Calculated properties

When Sn2TiO4 [P42/mbc, #135] is calculated with HSE06, the formation enthalpy is -2.06 eV atom⁻¹.
When the (10-10) surface of Y6FeSb2 [P-62m] is calculated with r2SCAN+rVV10, the surface energy per unit area is 1.05 J/m2.
We ran r²SCAN on Cu3ScSe3 [R-3] and found that its static relative permittivity is 21.8.
We ran Meep, on r2SCAN on ordered Hf0.75Ti0.25N [R-3m, #166] and found that its 365 nm extinction ratio as a wire-grid polarizer is 2.1 dB and its WGP transmittance at 365 nm is 41 %.
We ran r2SCAN+rVV10 on Al4SnSb2Se [I-42m] and found that its elastic shear modulus is 30 GPa and its Young modulus is 77 GPa.
We ran r²SCAN on the PdRb2O2(010) surface [Immm, #71] and found that its surface energy per unit area is 0.78 J/m2.
When InHg2AgSe4 [Cm, #8] is calculated with HSE06, the phonon MFP at 50% of cumulative κL at 300 K from the HSE06 Boltzmann transport equation is 6.1 nm and the HSE06 four-phonon scattering fraction for heat-carrying modes at 300 K is 41.1 %.
When the AlGa2P3(100) surface [I-4m2, #119] is calculated with r²SCAN, the E_vac − E_VBM is 5.70 eV.
We ran r2SCAN+rVV10 on Nb4H3Se2S6 [P63/mmc] and found that its calculated offset of the lowest direct gap above the band gap Eg in a free-standing single layer is 0.73 eV, its monolayer ionization potential is 6.24 eV, its ΔE_vac across an isolated layer is 0.00 eV, its calculated bandgap difference ΔEg (isolated layer minus bulk crystal) is 0.48 eV and its areal magnetization of an isolated monolayer is 2.6 μB per nm².
When hexagonal tungsten disilicide [P6222, #180] is calculated with r²SCAN, the aa component of the lattice thermal conductivity tensor at 300 K (BTE with r2SCAN force constants) is 12.61 W/(m·K), the b-axis lattice thermal conductivity at 300 K from the Boltzmann transport equation with r2SCAN is 12.61 W/(m·K), the κL along c at 300 K (r2SCAN-BTE) is 17.89 W/(m·K), the Λ at κ_cum/κL = 0.5 (r2SCAN phonon BTE, 300 K) is 72.9 nm, the isotropic average of the lattice thermal conductivity tensor at 300 K without isotopic disorder (phonon Boltzmann equation, r2SCAN meta-GGA) is 14.61 W/(m·K) and the r2SCAN BTE 4ph share of heat-carrying phonon scattering at T = 300 K is 1.8 %. When WSi2 (I4/mmm) is measured, the thermal conductivity is 47.7 W/(m K) (293 K). When WSi2 (tetragonal, I4/mmm) is measured, the thermal conductivity is 45 W/(m K).
We ran r²SCAN on VIrO5 [C2/c, #15] and found that its calculated band-gap energy is 0.00 eV.
When Zn2GeS4 [I-42m, #121] is calculated with HSEsol, the magnetic moment per atom is 0.00 μB/atom.
We ran DD-r2SCANH with spin-orbit coupling on NaYSe2O6 [R3, #146] and found that its offset of the lowest direct gap above the band gap computed with DD-r²SCANH is 0.18 eV.
We ran HSE06 with spin-orbit coupling on CuBiO2 [P21/m, #11] and found that its E_inv (HSE06, negative for inverted bands) is 2.06 eV, its Eg (HSE06+SOC) is 1.71 eV and its topologically nontrivial band gap calculated with HSE06 is 0.00 eV.
When GaFeBi2O6 [R3, #146] is calculated with r2SCAN+U, the calculated band-gap energy is 2.54 eV.
We ran Ziman's formula (on r2SCAN's electron-phonon coupling, with PBEsol's spin-orbit correction) on HfZrTaW3 [R3m] (spin-orbit: if heavy) and found that its d ln ρe-ph/dT at T = 300 K (r2SCAN, SOC-corrected where applicable) is 0.358 % per K.
When W3Zn2O8 [P63mc, #186] is calculated with r2SCAN+U, the calculated direct gap Eg^dir is 2.74 eV.
We ran r2SCAN+rVV10 on hafnium oxide (HfO2) [Pbcn, #60] and found that its bulk modulus B is 186 GPa. As measured, HfO2 (PbCl2 type, Pnma) has a bulk modulus of 340 GPa.
We ran Boltzmann equation in the hybrid HSE06 on AgHf4N3 [R-3m] and found that its off-diagonal share of the lattice thermal conductivity at 300 K in an HSE06 BTE calculation is 1.57 % and its mode-averaged relative phonon linewidth ⟨Γ/ω⟩ (HSE06 + BTE, 300 K) is 1.77 %.
We ran r²SCAN on famatinite-type In0.25Ga0.75P [I-42m, #121] and found that its formation enthalpy is -0.47 eV atom⁻¹.
We ran HSE06 on Sc3AsTe3 [P21/m, #11] and found that its cell volume per atom is 27.3 Å^3/atom.
We ran r²SCAN on lithium ditungstate (Li2W2O7) [P-1, #2] and found that its r2SCAN electronic dielectric constant is 3.48.
When ScBiSr2O6 [P21/c, #14] is calculated with r2SCAN+rVV10, the density ρ is 6.37 g/cm3, the energy relative to the most stable decomposition products is -62 meV atom⁻¹ and the cohesive energy is 5.52 eV atom⁻¹.
When InSc2S [P63/mmc, #194] is calculated with anisotropic Eliashberg theory in r2SCAN, the anisotropic Eliashberg Tc (r2SCAN, with any spin-orbit correction) is 0.2 K.